Computed values

At the DFT-r2SCAN level, a pair made of germanium substituting for silicon and interstitial sodium in quartz (SiO2) (P3221) (total spin moment of 0 μB in the +1 charge state and 1 μB in the 0 charge state, with a metastable structure in the 0 charge state) (remark: one charge is never the lowest (negative U); such barriers missed their lab check, and real ones can be far lower) shows a hole capture barrier E_b (classical, CCD, initial charge state q = 0) of 1.12 eV.

According to DFT-HSE06, Cu on Zr's site in monoclinic ZrO2 (P21/c) (net spin 1 μB at charge 0 and 0 μB at charge -1) (remark: the spin is unsure; a lower electronic state was found; from an extrapolated curve; such barriers missed their lab check, and real ones can be far lower) has a classical barrier to electron trapping by the defect in charge state 0, from configuration-coordinate curves of 1.71 eV and a Marcus activation energy for electron capture by the defect in charge state 0 of 1.48 eV.